Calculated properties

crystal, space group, case, method, result
BaHfP2O8, P-3m1, -, SOGGA11, calculated energy gap 5.0 eV
Ni₅Ti, No. 65, -3% uniaxial strain along [001], MACE-MPA-0 (machine-learned potential), total energy per atom referenced to zero strain 4.572 meV per atom; uniaxial normal stress (compression negative) -4.219 GPa
ZnIn2TiO6, R3, "-4.5% uniaxial strain along [0001], other dimensions held", r²SCAN, total energy per atom referenced to zero strain 14.68 meV per atom; uniaxial normal stress (compression negative) -9.577 GPa
AgSrO₂, No. 123, +1.6% uniaxial strain along [001], r²SCAN, lattice constant a 4.194 Å; cell parameter along the c axis 3.413 Å; density 6.292 g/cm^3; average nearest-neighbor distance ⟨dNN⟩ 2.249 Å; smallest first-neighbour distance of strontium 2.704 Å; maximum first-shell bond length around strontium 2.704 Å